According to HSE06 on r2SCAN geometries, a Ga atom (bonded to 5 O; to 6 O without the defect; 3.40 Å from the defect) at interstitial H (charge +1; as a hydroxyl; nearest metals Zn at 2.2 Å, Zn at 2.4 Å, Zn at 2.7 Å, In at 2.7 Å and In at 2.9 Å) in amorphous InGaZnO₄ (remark: such values missed their lab check; a learned potential made the glass; the sign means little, as η is near 1) has a ⁷¹Ga quadrupolar coupling constant C_Q of 16.9 MHz.